Simulation summary

The etch step (*O)SiF3 + HF(g) + NH3(g) → *OH + NH3(g) + SiF4(g) (HF breaking the last Si-O back bond, with NH3 as the proton's relay; once the site has reacted with 2 HF) on a-SiO2 with a surface fluorine concentration of 4.1 at./nm² (reaction site: Si, initial bonds to F: 1.56, 1.57 and 1.57 Å, to O: 1.60 Å, bond broken: 1.60 Å, cell area: 1.45 nm²) was studied in HSE06-D3(BJ)//r2SCAN+rVV10 with a CCSD(T) cluster correction (remark: not checked against measurements; a proton is already shared or passed in the adsorbed state; one patch of a glass that a learned potential made; one site of one small amorphous model; the surface is metastable, as it has a lower form), where its simultaneous adsorption energy of both reactant molecules (below zero when bound) equals -1.20 eV.

Ca on Hf's site next to N on O's site in monoclinic HfO2 (P21/c) (charge +2, spin 1/2, on the O site with 3 Hf at a mean 2.08 Å, about C1 symmetry, nucleus: O with 3 Hf at 2.13 to 2.20 Å and 1 Ca at 2.32 Å, 2.68 Å from the atom with the most spin) was studied in HSE06 hybrid DFT, where its isotropic part of the ¹⁷O hyperfine tensor equals -3.04 MHz, its electron–nuclear dipolar coupling constant T for ¹⁷O (A∥ = A_iso + 2T) equals -3.20 MHz, its ¹⁷O quadrupole coupling constant equals 1.29 MHz, its η_EFG equals 0.34, its atomic spin population (Voronoi partitioning) equals 0.018 electrons and its p-orbital spin population in the atom's PAW sphere equals 0.014 electrons.

Within rev-vdW-DF2//r2SCAN+rVV10, the reaction Zr(PEt3)2* + 4 F* → ZrF4(PEt3)2(g) at the added Zr atom (originally bonded to 6 F) on β-ZrF4(100) with one added ZrF4 unit (1.54 nm² cell) (remark: not checked against measurements; a state may be metastable; crowded by its periodic images) is found to have an E_des of the etch product of 2.30 eV.

Within r2SCAN ΔSCF on r2SCAN+rVV10 geometries, a C atom (in C5H7O2, which has no bond to the surface; bonded to H and 2 C) of reacted acetylacetone (enol) (split into C5H7O2 (with no bond to the surface) and H (on N)) on AlN(10-10) slab with each top Al terminated by a single NH2 and each top N by a single H (coverage 1.08 × 10¹⁴ cm⁻²) (remark: its lab check passed, but had no case like this; other products may be lower) is found to have a binding energy Eb of the carbon 1s level with respect to the vacuum level of the surface without adsorbates (calibrated to one measured line) of 288.03 eV.

gaseous FeCp2 (name: bis(cyclopentadienyl)iron) was studied in binary-encounter-Bethe (BEB) theory on G0W0 levels//ωB97X-D3(BJ) (remark: not checked against measurements), where its maximum of the total ionization cross section σ_ion(E) for electron collisions equals 29.2 Å² and its energy of the electron-impact ionisation cross-section maximum equals 76 eV.

Within transition-state theory on r2SCAN+rVV10, the etch step *NbBr2 + *Br → NbBr3(g) (the Nb is an adatom, and takes Br from the terrace) on Br-covered Nb(110) (0.8 Br atoms per nm² on the terrace) (simulation cell with a 1.23 nm² cross-section parallel to the surface) (remark: not checked against measurements; a higher saddle may lie on the way; the products lie above the transition state) is found to have a log10 of the barrier-crossing rate constant in s⁻¹ at 25 °C of 4.4, a log10 of the barrier-crossing rate constant in s⁻¹ at 250 °C of 7.8 and a log10 of the barrier-crossing rate constant in s⁻¹ at 600 °C of 9.6.

Within ωB97M-V/SMD//B3LYP-D4, hydrolysis of the Si–N bond in the silicon nitride cluster model Si(NH2)3-NH2 by water in aqueous solution (associative mechanism, in pure water, 6 extra water molecules treated explicitly) (remark: this method missed its lab check; ωB97M-V's Si-N barriers are far below those from measured etch rates) is found to have a gas-phase electronic energy component of the Gibbs free energy of activation at 25 °C of 77.1 kJ mol⁻¹, a continuum solvation contribution to ΔG‡ at 25 °C of -56.1 kJ mol⁻¹, a ZPE contribution to ΔG‡ at 25 °C of 6.6 kJ mol⁻¹, a thermal enthalpy contribution to the Gibbs free energy of activation at 25 °C of -0.2 kJ mol⁻¹ and an entropy term (-TΔS) of the free energy barrier at 25 °C of 43.6 kJ mol⁻¹.

C2H5/Ir(111) (methylcyclopentadienyl precoverage 1.9 nm⁻²) (1.61 nm² of surface per periodic cell) was studied in rev-vdW-DF2 (remark: this method missed its lab check on clean surfaces; the clean surface's cell may differ in width), where its change in adsorbate binding energy from the clean surface (positive = weakened, negative = strengthened) equals 0.08 eV.

Cl on O's site next to interstitial F in monoclinic ZrO2 (P21/c) (in its lowest form at each charge) was studied in DD-r2SCAN (remark: not checked against measurements), where its V_rel (q = -1, EF = VBM) equals 11.4 Å^3 and its ΔV_rel (q = -1, EF = EC) equals 11.1 Å^3.

an isolated Ti adatom on strained Cu(111) (in-plane εxx = εyy = −1.5%) was studied in r2SCAN+rVV10, where its distance to the closest Cu atom at the energetically most favorable site equals 2.45 Å, its vertical distance above the outermost atom of the clean surface, at the minimum-energy site equals 1.93 Å, its atoms-in-molecules (AIM) charge at the lowest-energy site equals 0.98 e and its absolute Hirshfeld spin moment of the adatom at its most stable site equals 1.89 μB.

CF2C(O)CHC(CF)O adsorbed on Al/Cu-terminated θ-CuAl2(101) was studied in RPBE//rev-vdW-DF2 (remark: the same calculation in rev-vdW-DF2 missed its lab check), where its formation energy (gas-phase reference states: H2O, CH4, HF, H2) equals 10.73 eV.

An O atom (bonded to 2 In and 2 Zn at 1.96 to 2.37 Å) in amorphous In-Ga-Zn-O (In:Ga:Zn = 2:1:3) (defect-free quenched configuration #3) was studied in r2SCAN meta-GGA (remark: such values missed their lab check; a learned potential made the glass), where its ¹⁷O QCC (C_Q) equals 2.50 MHz and its quadrupolar asymmetry equals 0.40.